Computed values

## F-43m YNiSb(100) on Fm-3m ScN(100)
r2SCAN+rVV10 results
work of separation: 1.29 J/m²
shortest distance across: 1.86 Å
interface dipole: 0.287 eV